Simulation summary

Task: estimate the r2SCAN+rVV10 result for the etch step *Al + *NH2 + HBr(g) → *Al-Br + NH3(g) (HBr turning NH2 into NH3; once the site has reacted with 1 HBr) on AlN(10-10), with one F on each top Al and one H on each top N (0.93 nm² cell) (remark: the reference surface relaxed to a lower form; the saddle covers only a later part of the step; charges from the smooth valence density).
Answer: Bader charge of the reacting N atom at the transition state -1.63 e, Bader charge of the reacting Br atom at the transition state -0.69 e and Bader charge of the reacting H atom at the transition state 0.47 e